Computed values

polar orthorhombic (Pca21) HfO2 with Y on 6.25% of the cation sites and F on 3.12% of the anion sites (stress-free, one quasi-random Hf30Y2O62F2 cell, uniform polarization reversal through the tetragonal structure) was studied in LDA (remark: the same calculation in r2SCAN+rVV10 missed its lab check; the tetragonal structure is distorted; real films switch at far lower fields), where its intrinsic coercive field from the maximum slope of the switching path, forward equals 16.6 MV/cm and its intrinsic coercive field from the maximum slope of the switching path, backward equals 16.2 MV/cm.

the molybdenum (321) surface with adsorbed SiH (surface cell area 1.11 nm²) was studied in rev-vdW-DF2, where its average formation energy per adsorbate at a coverage of 0.9 nm⁻², relative to gas-phase SiH4 and H2 equals -1.89 eV, its average formation energy per adsorbate at a coverage of 3.6 nm⁻², relative to gas-phase SiH4 and H2 equals -1.81 eV, its average formation energy per adsorbate at a coverage of 5.4 nm⁻², relative to gas-phase SiH4 and H2 equals -1.70 eV, its average formation energy per adsorbate at a coverage of 7.2 nm⁻², relative to gas-phase SiH4 and H2 equals -1.61 eV, its average formation energy per adsorbate at a coverage of 9.0 nm⁻², relative to gas-phase SiH4 and H2 equals -1.53 eV and its average formation energy per adsorbate at a coverage of 10.8 nm⁻², relative to gas-phase SiH4 and H2 equals -1.50 eV.

The reaction SiH2Cl2(g) → SiHCl2* + H* (dissociative adsorption) at two bonded surface atoms (bare Ge and bare Ge) on otherwise H-covered Si(110) (1.25 nm² cell) was studied in transition-state theory on HSE06-D3(BJ)//r²SCAN+rVV10 with a CCSD(T) cluster correction (remark: r2SCAN+rVV10 missed its lab check on barriers), where its log10 of the rate coefficient in s⁻¹ for crossing the barrier out of the adsorbed state at 800 °C equals 8.0 and its log10 of the rate coefficient in s⁻¹ for crossing the barrier out of the adsorbed state at 1000 °C equals 8.6.

Within rev-vdW-DF2, CH3C(N)NH2* → CH3C(N)NH* + H* on Co(0001) (remark: not checked against measurements) is found to have a ΔE of reaction with adsorbates at infinite separation of -0.11 eV.

Within r²SCAN+rVV10, a slab model of the monoclinic Hf0.5Zr0.5O2 (001) surface (P21/c, free-standing, 6 cation layers) (alternating planes of hafnium and zirconium, uptake of 1 NH3 per 27 Å² cell on each face) (remark: not checked against measurements) is found to have a γ_surf (mean of both faces, relative to the crystal and free NH3 at 0 K) of 0.96 J m-2, an E_form from bulk monoclinic P21/c and free molecular NH3 at 0 K of 265.6 meV per cation, an energy of the parent bulk crystal relative to the bulk monoclinic (P21/c) phase of 0.4 meV per cation and a reaction energy per NH3 taken up by the bare film (negative if exothermic) of -1.604 eV.

Within LAK, the Ti_Si substitution in the Mo(110)/amorphous SiO2/Mo(110) sandwich containing 1.8 extra O per nm² (2.5 Å from the outermost electrode plane at interface 1, site bonded to 4 O, 8.9×10¹³ cm⁻²) (remark: one site in one model; includes another atom's leaving its site; includes a wider rearrangement of the stack; only its sign was checked against measurements) is found to have a Δφbn (positive if EWF rises) of 0.21 eV.

Within PBE0-D3(BJ) on r²SCAN+rVV10 geometries, the reaction Si-CH3 + NH3 → Si-NH2 + CH4 of one molecule with one Si-CH3 bond in porous organosilicate glass (SiCOH) with a CH3:Si ratio of 2:3 (Si27C18O45H54 model) (at one 1.84 Å Si–C linkage selected for a low-energy saddle point, target Si bonded to 3 O and 1 C, leaving C to 3 H and 1 Si, with Si–C–X angles of 109°, 112° and 112°) (remark: the glass is a bond-switching model) is found to have a theoretical supercell bandgap at the Γ point prior to insertion of the molecule of 7.82 eV, a theoretical HOMO–LUMO gap of the reactant-complex cell at Γ of 6.61 eV, a theoretical gamma-point energy gap of the simulation cell at the TS geometry of 5.53 eV and a theoretical Γ-point band gap of the product supercell of 6.73 eV.

Within LAK on r²SCAN geometries, an In atom (with a share of the trapped electrons; neighbours O at 2.06, 2.42 and 2.43 Å; nearest metal Zn at 3.14 Å; 2.84 Å from the defect) at interstitial H (charge -1; as a hydroxyl; nearest metals In at 2.6 Å, In at 2.7 Å, Ga at 2.8 Å, In at 2.8 Å and In at 3.0 Å) in melt-quenched amorphous InGaZnO4 (quench rate 270 K/ps) (remark: such values missed their lab check, which had only other elements; a learned potential made the glass; metals trap two of the electrons, and in HSE06 such forms are almost never as stable as charge +1; includes a lasting rearrangement of the glass) is found to have an indium-115 quadrupolar coupling C_Q of -545 MHz and an electric field gradient asymmetry parameter of 0.17.

Within a collision-limit estimate on ωB97M-V//PBE0-D3(BJ), the gas-phase reaction Sr(triaz)2 → Sr(triaz) + triaz (triaz: 1,3-diisopropyltriazenido) (remark: not checked against measurements) is found to have a log10 k∞ (s⁻¹), upper bound, 200 °C of -25.0, a log10 k∞ (s⁻¹), upper bound, 300 °C of -17.0 and a log10 k∞ (s⁻¹), upper bound, 400 °C of -11.4.

AlB2-type NbB2 (structure optimized with r2SCAN) was studied in r²SCAN+SOC + Boltzmann transport with a constant mean free path (remark: not checked against measurements), where its transverse orbital magnetoresistance Δρ/ρ at Bλ = 100 T nm (averaged over three axes) equals 0.97 %, its transverse orbital magnetoresistance Δρ/ρ at Bλ = 1000 T nm (averaged over three axes) equals 24 %, its longitudinal orbital magnetoresistance Δρ/ρ at Bℓ = 100 T nm, averaged over three axes equals 0.37 % and its longitudinal orbital magnetoresistance Δρ/ρ at Bℓ = 1000 T nm, averaged over three axes equals 13 %.

the gas-phase reaction SiH2(NEt2)2 → SiH(NEt2)2 + H was studied in a collision-limit estimate on ωB97M-V//PBE0-D3(BJ) (remark: not checked against measurements), where its log10 k∞ (s⁻¹), upper bound, 200 °C equals -26.6, its log10 k∞ (s⁻¹), upper bound, 300 °C equals -19.0 and its log10 k∞ (s⁻¹), upper bound, 400 °C equals -13.7.

the gas-phase reaction Al(N(CH3)2)2(acac) → Al(N(CH3)2)(CH3N)(acac) + CH3 (acac: acetylacetonate) was studied in rev-vdW-DF2//PBE0-D3(BJ) (remark: not checked against measurements), where its heat of reaction, ΔH, at 298 K equals 357.1 kJ mol⁻¹.